orthorhombic VTiMoNbSi4 (space group Pmm2), 1/1 superlattice by MACE-MPA-0 (machine-learned potential) -> volume 14.5 Å³/atom
monoclinic zirconium tetrachloride (space group P2/c) by PBE+D3(BJ) (remark: doubtful) -> hole mass (harmonic mean over directions) 1.812 m_e